Computed values

Calculations on monoclinic MnBiSe2I (C2/m) with r2SCAN yield a highest magnetic moment on any atom of 4.44 Bohr magnetons, a μ_0M_s of 0.00 T and an energy of the lowest non-ferromagnetic order relative to the ferromagnetic state of -21 meV per magnetic atom.
With r²SCAN+rVV10, we obtain for hexagonal Pt2CaAs (P63/mmc) a volume of 19.1 Å³/atom.